{"compound": "Rb3Ca2UTe6", "space_group": "C2/m", "method": "r2SCAN+rVV10", "largest spin moment within a sphere [μB]": 1.70}
{"compound": "Sr2Ag3Al4Sn", "space_group": "P-4m2", "method": "r²SCAN", "plasma frequency [eV]": 4.83, "rms Fermi velocity [×10⁵ m/s]": 7.27, "resistivity times mean free path [×10⁻¹⁶ Ω m²]": 15.7, "lowest plasma frequency [eV]": 3.74, "highest plasma frequency [eV]": 5.29, "resistivity times mean free path along best axis [×10⁻¹⁶ Ω m²]": 13.1}